* cadmium thiogallate (CdGa₂S₄): PBEsol elastic tensor component C13 34.64 GPa, elastic tensor component C33 58.53 GPa, elastic tensor component C44 34.16 GPa, VRH Poisson's ratio 0.266, speed of sound (longitudinal, polycrystalline) 4.195 km/s, S-wave velocity of the polycrystalline material 2.367 km/s
* A15 Nb3Sn in Pm-3n: PBEsol DOS within ~0.4 eV of EF 1.075 states/eV per atom
* tetragonal rubidium azide in P4/mmm, no. 123, at 12 GPa: SCAN V/N 14.5 Å3/atom
* zinc-blende aluminum monophosphide in F4̄3m, no. 216, +1% biaxial strain in the (001) plane: r²SCAN (remark: doubtful: the result may have an error that comes from the set-up or the analysis) average electron effective mass 0.34 m_0